Computed values

Si₅C₃Ge₂ (space group Imm2) by hybrid DFT (HSE06) -> DOS near EF (about ±0.4 eV) 0.128 states/eV per atom
La₄AgAl (space group P4/mmm) by BEEF-vdW -> DOS near EF (about ±0.4 eV) 1.330 states/eV per atom
ZrTi2ZnIn2 (space group I4/mmm) by BEEF-vdW -> DOS near EF (about ±0.4 eV) 0.937 states/eV per atom, excess enthalpy over a mechanical mixture of P4/mmm Zr₃ZnIn₂ and P4/mmm Ti₃ZnIn₂ 7.740 meV atom⁻¹
IrPt₂ (space group C2/m) by SOGGA11 -> DOS near EF (about ±0.4 eV) 1.452 states/eV per atom
Ge₂P₃N (space group P2₁) by DFT (PBEsol) -> DOS near EF (about ±0.4 eV) 0.172 states/eV per atom, polycrystalline shear modulus in the Voigt-Reuss-Hill approximation 41.28 GPa, Young's modulus (Voigt–Reuss–Hill average) 103.2 GPa, ω_max(Γ) of the simulation cell 769.3 cm-1, VRH Poisson's ratio 0.251, longitudinal sound speed in the polycrystalline material 5.335 km s⁻¹
scandium monosulfide (space group P6₃/mmc) by hybrid DFT (HSE06) -> DOS near EF (about ±0.4 eV) 0.424 states/eV per atom
Nb₃MoS₈ (space group R3m), -3% equibiaxial strain in (0001) by optB88-vdW -> DOS near EF (about ±0.4 eV) 0.630 states/eV per atom
ZrZnIn (space group P6₃/mmc) by DFT (r2SCAN) -> DOS near EF (about ±0.4 eV) 0.346 states/eV per atom, ω_max(Γ) of the simulation cell 225.5 cm-1